r2SCAN+rVV10 gives KTlO (space group F-43m) a density of 6.10 g/cm³ and a cohesive energy of 3.04 eV/atom.
r²SCAN gives Ag2Sr3O4Cl2 (space group I4/mmm) a density of 5.28 g/cm³, an energy above competing phases of -5 meV/atom, a cohesive energy of 4.29 eV/atom and a states at Fermi level of 0.12 per eV per atom.
r²SCAN predicts that Th3SiN (space group Cmcm) has a density of 10.49 g/cm³, a cohesive energy of 6.40 eV/atom and a states at Fermi level of 0.656 per eV per atom.
r2SCAN+rVV10 predicts that w-InN has a density of 6.92 g/cm³, an energy above competing phases of -127 meV/atom and a cohesive energy of 3.87 eV/atom. As measured, it has a density of 6.9 g/cm³ and a cohesive energy of 3.86 eV per atom (heats of formation).
r2SCAN+rVV10 gives W3KSe9 (space group P1) a density of 6.83 g/cm³, a cohesive energy of 4.43 eV/atom and a states at Fermi level of 0.065 per eV per atom.
r2SCAN+rVV10 gives ScTlS2 (space group P-3m1) a density of 5.62 g/cm³ and a cohesive energy of 4.75 eV/atom.
r2SCAN+rVV10 gives GeF2 (space group P212121) a density of 4.02 g/cm³, an energy above competing phases of 21 meV/atom and a cohesive energy of 4.15 eV/atom. In the lab, it shows a density of 3.64 g/cm³ (orthorhombic, 298 K) and a cohesive energy of 4.19 eV per atom (heats of formation).
r²SCAN gives RbSc(SeO3)2 (space group P63mc) a density of 3.81 g/cm³, an energy above competing phases of -55 meV/atom and a cohesive energy of 4.58 eV/atom.
r2SCAN+rVV10 gives GeS (space group Cmc21) a density of 4.23 g/cm³, an energy above competing phases of 101 meV/atom and a cohesive energy of 3.77 eV/atom. When GeS (Pnma) is measured, the cohesive energy is 715 kJ/mol (heats of formation). When GeS (amorphous) is measured, the density is 3.31 g/cm³ (red-brown form, specific gravity).
r2SCAN+rVV10 predicts that Na3MoO3F3 (space group R3) has a density of 3.48 g/cm³ and a cohesive energy of 4.72 eV/atom.
r²SCAN gives Bi2SeS2 (space group P-3m1) a density of 6.52 g/cm³, an energy above competing phases of 38 meV/atom and a cohesive energy of 2.99 eV/atom.
r²SCAN gives 8H-ZnS a density of 4.13 g/cm³, an energy above competing phases of -599 meV/atom and a cohesive energy of 3.19 eV/atom. In the lab, ZnS (phase not stated) shows a cohesive energy of 3.16 eV per atom. In the lab, ZnS (α, wurtzite, P63mc) shows a density of 4.08 g/cm³.
r²SCAN gives Be4ON2 (space group Fd-3m) a density of 2.74 g/cm³, an energy above competing phases of 192 meV/atom and a cohesive energy of 5.47 eV/atom.
optB86b-vdW predicts that GeICl4 (space group P-1) has a density of 2.95 g/cm³.
r2SCAN+rVV10 gives SnCdNa2Te4 (space group I-42m) a density of 5.31 g/cm³, an energy above competing phases of 9 meV/atom and a cohesive energy of 2.77 eV/atom.
r²SCAN gives SnInBaP2 (space group P-3m1) a density of 5.14 g/cm³, an energy above competing phases of 20 meV/atom and a cohesive energy of 3.57 eV/atom.